{"formula": "β-phase Ga2O3 (C2/m) at a doping level of 1.6×10²¹ cm⁻³ (Sb substituting for 4.17% of the Ga atoms)", "case": "periodic array of neutral dopants, site beside 6 O, at the undoped r2SCAN lattice, second-lowest competing form, moved to the site beside 4 O, site symmetry m", "xc": "r2SCAN", "remark": "not checked against measurements", "energy relative to the preferred form with site symmetry m [eV]": 0.35, "mean bond distance between the antimony atom and its first neighbours [angstrom]": 2.046, "distance from Sb to its closest neighboring atom [angstrom]": 2.002, "d_max(Sb–NN) [angstrom]": 2.132, "deviation of the antimony position from the ideal site [angstrom]": 0.22}
{"formula": "β-Ga2O3 (C2/m) with Nb on 8.33% of the Ga sites (3.2×10²¹ cm⁻³)", "case": "periodic array of neutral dopants, site beside 6 O, at the undoped r2SCAN lattice, a competing form, moved to the site beside 4 O, site symmetry m", "xc": "r2SCAN", "remark": "not checked against measurements", "energy relative to the preferred form with site symmetry m [eV]": 0.95, "mean bond distance between the niobium atom and its first neighbours [angstrom]": 1.966, "distance from Nb to its closest neighboring atom [angstrom]": 1.881, "d_max(Nb–NN) [angstrom]": 2.026, "deviation of the niobium position from the ideal site [angstrom]": 0.27, "magnetic moment per dopant atom [Bohr magnetons]": 1.63}
{"formula": "R3m InGaZnO4 with 11.1% of the Ga atoms replaced by Nb (1.4×10²¹ cm⁻³)", "case": "crystal with Ga and Zn in separate layers, periodic array of neutral dopants, at the undoped r2SCAN lattice, a competing form, site symmetry m", "xc": "r2SCAN", "remark": "not checked against measurements", "energy relative to the preferred form with site symmetry m [eV]": 0.02, "mean bond distance between the niobium atom and its first neighbours [angstrom]": 1.989, "distance from Nb to its closest neighboring atom [angstrom]": 1.914, "d_max(Nb–NN) [angstrom]": 2.074, "deviation of the niobium position from the ideal site [angstrom]": 0.09, "magnetic moment per dopant atom [Bohr magnetons]": 0.99}
{"formula": "R3m InGaZnO4 with 11.1% of the Zn atoms replaced by W (1.4×10²¹ cm⁻³)", "case": "crystal with Ga and Zn in separate layers, periodic array of neutral dopants, at the undoped r2SCAN lattice, a competing form, site symmetry m", "xc": "r2SCAN", "remark": "not checked against measurements", "energy relative to the preferred form with site symmetry m [eV]": 0.70, "mean bond distance between the tungsten atom and its first neighbours [angstrom]": 2.003, "distance from W to its closest neighboring atom [angstrom]": 1.828, "d_max(W–NN) [angstrom]": 2.172, "deviation of the tungsten position from the ideal site [angstrom]": 0.24}